According to r2SCAN+U, monoclinic FeAs3O9 (No. 9) (600 K) has a lattice thermal conductivity (a) of 1.5 W/(m K), a lattice thermal conductivity (b) of 1.4 W/(m K) and a lattice thermal conductivity (c) of 1.3 W/(m K). At the r2SCAN meta-GGA level, SrSnWO6 (P-31c) shows a highest polar longitudinal frequency of 715 cm-1.